Calculated properties

crystal, space group, case, theory, remark, surface energy [J/m2]
Sr2ThO4, "Pbam, No. 55", (101) face, DFT (r2SCAN), -, 0.99
Mg2HgTe3, "Imm2, No. 44", (132) face, r2SCAN+rVV10, -, 0.39
CaTi3N, "P4/mmm, No. 123", (001) face, DFT (r2SCAN), -, 0.96
Heusler Au2ZrIn, "Fm-3m, No. 225", (331) face, DFT (r2SCAN), -, 1.08
CsCl-type RhIn, Pm-3m, (110) surface, DFT (r2SCAN), -, 1.18
Cd2Si2AsP3, "C2, No. 5", (30-1) face, DFT (r2SCAN), -, 0.77
LaZn3As3, "Pnma, No. 62", (112) face, r2SCAN+D4, -, 0.78
AgCdAlTe3, "I-42d, No. 122", (110) face, DFT (r2SCAN), -, 0.30
Ba2Mg3F10, C2/m, (100) surface, DFT (r2SCAN), -, 0.67
chalcopyrite ZnGeSb2, -, (116) face, DFT (r2SCAN), -, 0.57
K4TeO5, "I4, No. 79", (112) face, DFT (r2SCAN), may be polar, 0.51
antiperovskite Mn3ZnN, -, (100) face, DFT (r2SCAN), -, 1.32